## BaMgF4 (barium magnesium fluoride), slab model of the (010) surface, thickness ≈ 7 Å
HSE06 results
computed band gap E_g: 8.70 eV